Calculated properties

crystal & system & method & remark & E_C − E_vac,top at 0.53 of the Γ→K path [eV] & layer-resolved CBM weight (layer 1, numbered bottom to top) [%] & layer-resolved CBM weight (layer 2, numbered bottom to top) [%] & layer-resolved CBM weight (layer 3, numbered bottom to top) [%] & layer-resolved CBM weight (layer 4, numbered bottom to top) [%] & layer-resolved CBM weight (layer 5, numbered bottom to top) [%] \\
\hline
a 5-layer stack of WS2 in AbA BcB CbC AcA CbC stacking & sites lettered from the bottom, anions in capitals & r²SCAN+rVV10 & not checked against measurements & -4.089 & 9 & 23 & 31 & 29 & 8 \\